According to r2SCAN+rVV10, KNa2PS4 in Pmn21 has a calculated density of 2.11 g/cm^3 and an energy of cohesion of 3.45 eV atom⁻¹. At the r2SCAN meta-GGA level, LiAlS2 in Pmc21 shows a calculated density of 2.06 g/cm^3, a decomposition energy ΔE$_d$ (compound minus competing phases) of 12 meV per atom and an energy of cohesion of 4.23 eV atom⁻¹. According to r2SCAN meta-GGA, PbMgF4 in Cmc21 has a calculated density of 6.29 g/cm^3, a decomposition energy ΔE$_d$ (compound minus competing phases) of 7 meV per atom and an energy of cohesion of 4.53 eV atom⁻¹. According to HSE06 hybrid DFT, YCr2Se4 in C2/m has a calculated density of 5.14 g/cm^3. At the r2SCAN+rVV10 level, trigonal Na$_2$ZrO$_6$H$_6$ in P$\bar{3}$, no. 147 shows a calculated density of 2.82 g/cm^3, a decomposition energy ΔE$_d$ (compound minus competing phases) of 11 meV per atom and an energy of cohesion of 4.41 eV atom⁻¹. At the r2SCAN meta-GGA level, tetragonal Ga$_5$ZnZr$_2$ in I4/mmm, no. 139 shows a calculated density of 7.39 g/cm^3, a decomposition energy ΔE$_d$ (compound minus competing phases) of 18 meV per atom, an energy of cohesion of 3.89 eV atom⁻¹ and a Fermi-level density of states of 0.28 per eV per atom. According to r2SCAN meta-GGA, trigonal Bi$_2$Zn$_2$LiNa in P$\bar{3}$m1, no. 164 has a calculated density of 6.60 g/cm^3, a decomposition energy ΔE$_d$ (compound minus competing phases) of 20 meV per atom and a Fermi-level density of states of 0.05 per eV per atom. At the r2SCAN meta-GGA level, hexagonal SnZrPt$_2$ in P6$_3$/mmc, no. 194 shows a calculated density of 13.27 g/cm^3, a decomposition energy ΔE$_d$ (compound minus competing phases) of 122 meV per atom, an energy of cohesion of 6.01 eV atom⁻¹ and a Fermi-level density of states of 0.67 per eV per atom. At the r2SCAN meta-GGA level, tetragonal NiSrSb in I4$_1$md, no. 109 shows a calculated density of 5.97 g/cm^3, a decomposition energy ΔE$_d$ (compound minus competing phases) of 78 meV per atom, an energy of cohesion of 3.70 eV atom⁻¹ and a Fermi-level density of states of 0.56 per eV per atom. At the r2SCAN meta-GGA level, triclinic Rb$_3$Lu$_2$As$_3$O$_{12}$ in P$\bar{1}$, no. 2 shows a calculated density of 5.55 g/cm^3, a decomposition energy ΔE$_d$ (compound minus competing phases) of 30 meV per atom and an energy of cohesion of 4.97 eV atom⁻¹. According to r2SCAN meta-GGA, phenakite-type Be$_2$GeO$_4$ has a calculated density of 3.89 g/cm^3, a decomposition energy ΔE$_d$ (compound minus competing phases) of -14 meV per atom and an energy of cohesion of 5.76 eV atom⁻¹. Experimentally, it has a density of 3.868 g/cm³ (R-3). At the r2SCAN meta-GGA level, monoclinic CaMgTe$_2$O$_6$ in P2$_1$/c, no. 14 shows a calculated density of 5.09 g/cm^3 and an energy of cohesion of 4.51 eV atom⁻¹. According to r2SCAN+U, tetragonal FeCo$_2$LiO$_4$ in I$\bar{4}$2m, no. 121 has a calculated density of 4.45 g/cm^3 and a decomposition energy ΔE$_d$ (compound minus competing phases) of 17 meV per atom. According to r2SCAN+U, cubic CoLi$_6$F$_8$ in Fm$\bar{3}$m, no. 225 has a calculated density of 3.08 g/cm^3. According to r2SCAN meta-GGA, CaSnAs in P4/nmm has a calculated density of 4.77 g/cm^3, a decomposition energy ΔE$_d$ (compound minus competing phases) of -3 meV per atom, an energy of cohesion of 3.60 eV atom⁻¹ and a Fermi-level density of states of 0.24 per eV per atom. According to r2SCAN+rVV10, orthorhombic K$_4$S$_3$Cl$_2$ in Pnma, no. 62 has a calculated density of 2.10 g/cm^3, a decomposition energy ΔE$_d$ (compound minus competing phases) of 23 meV per atom and an energy of cohesion of 3.26 eV atom⁻¹. At the r2SCAN+rVV10 level, trigonal Mg$_3$Si$_2$Te$_6$ in P$\bar{3}$1c, no. 163 shows a calculated density of 4.70 g/cm^3, a decomposition energy ΔE$_d$ (compound minus competing phases) of -22 meV per atom and an energy of cohesion of 3.35 eV atom⁻¹. According to DFT-LDA, trigonal Hg$_2$Hf$_3$B$_4$ in P$\bar{3}$m1, no. 164 has a calculated density of 13.87 g/cm^3 and a Fermi-level density of states of 0.17 per eV per atom. According to r2SCAN+rVV10, monoclinic WOF$_2$ in C2/m, no. 12 has a calculated density of 8.10 g/cm^3, a decomposition energy ΔE$_d$ (compound minus competing phases) of 157 meV per atom, an energy of cohesion of 5.61 eV atom⁻¹ and a Fermi-level density of states of 0.24 per eV per atom. According to r2SCAN+rVV10, cubic NbTl$_3$S$_4$ in I$\bar{4}$3m, no. 217 has a calculated density of 6.22 g/cm^3, a decomposition energy ΔE$_d$ (compound minus competing phases) of -39 meV per atom and an energy of cohesion of 4.04 eV atom⁻¹. According to DFT (PBE), NiAs-type manganese arsenide has a calculated density of 6.76 g/cm^3, a decomposition energy ΔE$_d$ (compound minus competing phases) of 36 meV per atom, an energy of cohesion of 3.65 eV atom⁻¹ and a Fermi-level density of states of 0.69 per eV per atom. When MnAs (P63/mmc) is measured, the density is 6.18 g/cm³. According to r2SCAN meta-GGA, hexagonal MoNbZr$_2$C$_4$ in P$\bar{6}$m2, no. 187 has a calculated density of 7.41 g/cm^3, an energy of cohesion of 7.41 eV atom⁻¹ and a Fermi-level density of states of 0.422 per eV per atom. According to r2SCAN+U, orthorhombic GaLiF$_4$ in Cmmm, no. 65 has a calculated density of 4.06 g/cm^3. At the r2SCAN meta-GGA level, tetragonal AgTh$_2$ in I4/mmm, no. 139 shows a calculated density of 10.95 g/cm^3, an energy of cohesion of 4.92 eV atom⁻¹ and a Fermi-level density of states of 0.771 per eV per atom.